formula; space group; functional; remark; enthalpy of formation [eV/atom]
monoclinic Ag5Al2; C2/c; r²SCAN; -; -0.05
hexagonal Mn3CoRuGe3; P6322; MACE-MPA-0 (machine-learned potential); -; -0.15
tetragonal Sc5PdGe4; P4/mmm; PET-OMat-S (machine-learned potential); -; -0.67
rhombohedral CsS3Br; R3m; GGA-PBEsol; -; -0.42
tetragonal CoNi; P4/nmm; r²SCAN; -; -0.01
hexagonal CoNiMn2; P-6m2; r2SCAN+rVV10; doubtful: the run may have ended in a false, metastable or unconverged electronic or spin state; 0.32
orthorhombic Ni2In; Pnma; optPBE-vdW; doubtful: it includes the strain energy of another functional's geometry; -0.03
orthorhombic ordered MoS0.5Se1.5; Pmm2; rVV10; -; -0.68
Ta5W4Mo; P4/mmm; r2SCAN-L; -; -0.12
tetragonal TiCrAl6; P4/mmm; PET-OMat-S (machine-learned potential); -; -0.27
tetragonal TaRhCoZn; I-4m2; GGA-PBEsol; -; -0.39
RbNaCuP; P21/m; GGA-PBEsol; -; -0.30
Ta4Al3; I4/mmm; GGA-PBEsol; -; -0.12
tetragonal NbRu4Al3; P4/mmm; OFR2; -; -0.67
tetragonal YBiO4; I41/amd; HSE06; doubtful: it includes the strain energy of another functional's geometry; -1.90
rhombohedral ordered CoSbSe0.25S0.75; R3; SevenNet-0 (machine-learned potential); -; -0.33
tetragonal Ag4InSn2Sb; I4/mmm; WC; doubtful: it includes the strain energy of another functional's geometry; 0.21
rhombohedral Pd3Sb2Sn3; R-3m; GGA-PBEsol; -; -0.10
trigonal W3S4Se2; P3m1; rev-vdW-DF2; -; -0.81
trigonal K2TcF6; P-3m1; r2SCAN-L; doubtful: it includes the strain energy of another functional's geometry; -2.55
tetragonal Au6NiBi; P4/mmm; LDA; doubtful: it includes the strain energy of another functional's geometry; 0.12
Ce4IrSeS2; P2/m; GGA-PBEsol; -; -1.57
cubic TiCuFeAl; F-43m; GGA-PBEsol; -; -0.33
BaBiSe3; P-1; MACE-MPA-0 (machine-learned potential); -; -0.90
monoclinic InGeS3; C2/m; rev-vdW-DF2; -; -0.46
tetragonal ordered HgSn0.5Si0.5As2; I-42m; LDA; doubtful: it includes the strain energy of another functional's geometry; 0.04
Cu5Si; C2/m; r²SCAN; -; -0.04
Sb3Al2P4As; R3m; LAK; doubtful: it includes the strain energy of another functional's geometry; -0.09
monoclinic Cu2ZrS3; P21/m; r²SCAN; doubtful: it includes the strain energy of another functional's geometry; -0.97
cubic Sc3In; -; RPA@r2SCAN; doubtful: it includes the strain energy of another functional's geometry; -0.29
rhombohedral SrCaIr3Rh; R-3m; GGA-PBEsol; -; -0.31
trigonal Co5Pd4Ni; P3m1; OFR2; doubtful: it includes the strain energy of another functional's geometry; 0.09